DFT results

DFT (r2SCAN) run on BaCa2Au2 [Cmc21], La substituting for Ba (LaBa), on 1 of 6 sublattice sites finished: lattice constant a = 4.315 Å, lattice constant b = 14.78 Å, lattice constant c = 9.796 Å, mean distance from the doped site to its 18 nearest neighbours = 3.926 Å, change in volume per atom = -1.436 %
HISS run on SrPt2Zn4 [P42/mnm], (001) surface plane, 10.3 Å slab finished: density of states within about 0.2 eV of the Fermi level = 0.228 states/eV per atom
DFT (PBEsol) run on Ti2NbCo [P4/mmm], (110) surface plane, 8.5 Å slab finished: surface energy = 2.17 J/m²
HISS run on Mg3YNi8 [R3m] finished: density of states within about 0.4 eV of the Fermi level = 0.521 states/eV per atom
DFT (LDA) run on MgNiIn [Pnma], (100) surface plane, 8.5 Å slab finished: density of states within about 0.2 eV of the Fermi level = 0.709 states/eV per atom
BEEF-vdW run on Sb4Se4TeS [C2/m] finished: formation energy = -0.21 eV per atom
DFT (LDA) run on RbAlS2 [C2/c] finished: formation energy = -1.40 eV per atom
hybrid DFT (HSE06) run on Ti3FeN [Cmcm], (110) surface, 11.4 Å film finished: calculated band gap = 0.00 eV
hybrid DFT (HSE06) run on AgTeF6 [Fm-3m] finished: density of states within about 0.4 eV of the Fermi level = 0.159 states/eV per atom
DFT (LDA) run on ZrCuAl2 [C2/m], neutral Zr vacancy (VZr) (20-fold site), supercell size: 36 atoms finished: density of states within about 0.4 eV of the Fermi level = 0.377 states/eV per atom
DFT (PBEsol) run on Mn4NiAuN2 [P-6m2], (11-20) surface plane, 4.2 Å slab (remark: doubtful) finished: surface energy = 1.97 J/m²
PET-OMat-S (machine-learned potential) run on Mg2Ac4Ni2O11N [Pm], closely spaced impurity pair finished: interaction energy of the pair (negative for attraction) = -4.013 eV
LDA (VWN) run on MoPd2 [R-3m] finished: density of states within about 0.2 eV of the Fermi level = 1.083 states/eV per atom, mean Fermi velocity = 4.120 10⁵ m/s
DFT (PBEsol) run on Zn2In3, film, in (100) orientation,, slab thickness of about 11 Å finished: lattice constant a = 4.143 Å, lattice constant b = 7.176 Å, mean distance to the nearest neighbour = 2.726 Å, height between the outermost atoms = 9.460 Å
SevenNet-l3i5+D3(BJ) (machine-learned potential) run on KGeF3 [P21/m], (100) surface, 13.5 Å film finished: surface energy = 0.29 J/m²
DFT (r2SCAN) run on Pt5Pd2Zn [I4/mmm], Ir substituting for Pt (IrPt) (next to 8 Pt and 4 Zn), on 1 of 25 sublattice sites finished: lattice constant a = 3.890 Å, lattice constant c = 15.73 Å, mean distance from the doped site to its 12 nearest neighbours = 2.723 Å, change in volume per atom = -0.173 %
r2SCAN+rVV10 run on TaSn3S8 [P2/m] finished: density of states within about 0.4 eV of the Fermi level = 0.169 states/eV per atom
DFT (r2SCAN) run on Sc5MoN6 [C2/m], (010) surface, 14.0 Å film finished: surface energy = 2.64 J/m²
HISS run on Ca2MoO5 [C2], Na substituting for Ca, 1 in 8 finished: calculated widest gap near the Fermi level = 3.681 eV, calculated gap between filled and empty levels = 3.681 eV, net spin moment of the cell = 1 μB, largest spin moment on one atom = 0.816 μB
hybrid DFT (HSE06) run on Pd4Au3Sn [I4/mmm], (100) surface plane, 4.2 Å slab finished: work function = 4.82 eV
DFT (r2SCAN) run on BaNiGa2 [Cmcm], (001) surface, 10.6 Å film finished: density of states within about 0.2 eV of the Fermi level = 0.609 states/eV per atom
DFT (r2SCAN) run on PtPdNi2 [P4/mmm], neutral Ni vacancy (VNi), supercell size: 32 atoms finished: density of states within about 0.4 eV of the Fermi level = 1.099 states/eV per atom, spin polarisation near the Fermi level = -61.68 %, largest spin moment on one atom = 0.957 μB
DFT (r2SCAN) run on Ga2Al2PSb2As [Pmm2] finished: electron effective mass = 0.15 electron masses
r2SCAN+rVV10 run on ScPt2Zn [I4/mmm] finished: density of states within about 0.4 eV of the Fermi level = 0.293 states/eV per atom
DFT (r2SCAN) run on ZrCoNiSn [F-43m], (110) surface plane, 11.0 Å slab finished: work function = 3.98 eV
r2SCAN+rVV10 run on Ti3MnFe2 [P4/mmm], Ni substituting for Mn (NiMn), on 1 of 4 sublattice sites finished: density of states within about 0.4 eV of the Fermi level = 0.408 states/eV per atom, net spin moment of the cell = 0.001 μB, largest spin moment on one atom = 0.000 μB
DFT (PBEsol) run on Pt4Ni5 [C2/m], (110) surface, 13.3 Å film finished: surface energy = 2.58 J/m²
HSEsol run on C3N2H4I [C2/m], 2D slab, 2 monolayers finished: electron affinity = 2.52 eV
DFT (PBEsol) run on TiHfCN [P4/mmm], neutral C vacancy (VC), 32-atom supercell, referenced to the pure elements finished: formation energy = 0.71 eV
PET-OMAD-S (machine-learned potential) run on MgSc5N6 [C2/m], (010) surface plane, 4.7 Å slab finished: surface energy = 3.14 J/m²
DFT (PBEsol) run on Ga4Al3N7 [Cm], Mn substituting for Al (site 2 of 3), 11.1% Mn finished: net spin moment of the cell = 4 μB, largest spin moment on one atom = 3.096 μB
hybrid DFT (HSE06) run on Au4InSi [P-1], (100) surface, 8.9 Å film (remark: doubtful: the cells may differ in a second way, such as a distortion that only some of them made, so their differences needn't come from the stated change) finished: work function = 4.72 eV